Calculated properties

cubic IrPtSi [F-43m, cubic] was studied in HSE06, where its density of states N(E) averaged over approximately EF ± 0.2 eV equals 0.234 states/eV per atom and its avg. Fermi velocity vF equals 13.06 10⁵ m/s.